DFT results

With HSE06 + SOC, we obtain for electrons as charge carriers in K$_{3}$BaCu$_{7}$S$_{6}$ (space group C2/m) a thermoelectric power at 300 K and a carrier density of 1e+18 cm⁻³ of -499 uV/K, a thermoelectric power at 300 K and a carrier density of 1e+19 cm⁻³ of -301 uV/K, a thermoelectric power at 300 K and a carrier density of 1e+20 cm⁻³ of -110 uV/K and a thermoelectric power at 300 K and a carrier density of 1e+21 cm⁻³ of -14 uV/K.
With r2SCAN + SOC, we obtain for electrons as charge carriers in C$_{14}$H$_{28}$N$_{2}$O$_{12}$Zn (space group P$\bar{1}$) (remark: The electrons are so heavy that they may hop rather than move in bands, which the calculation assumes) a thermoelectric power at 300 K and a carrier density of 1e+18 cm⁻³ of -689 uV/K, a thermoelectric power at 300 K and a carrier density of 1e+19 cm⁻³ of -490 uV/K, a thermoelectric power at 300 K and a carrier density of 1e+20 cm⁻³ of -291 uV/K and a thermoelectric power at 300 K and a carrier density of 1e+21 cm⁻³ of -78 uV/K.